| Crystal | Case | Theory | Remark | Energy relative to AbC AbbA stacking [meV per unit cell] | Interlayer separation measured between the facing planes of atoms [angstrom] |
|---|---|---|---|---|---|
| parallel bilayer of GaSe-type AlSe on SnS2 in AbC BccB stacking | stacking listed bottom to top, anions in uppercase, layers strained to a common in-plane lattice constant | rev-vdW-DF2 | not checked against measurements; sensitive to the choice of valence shells | 3.11 | 3.109 |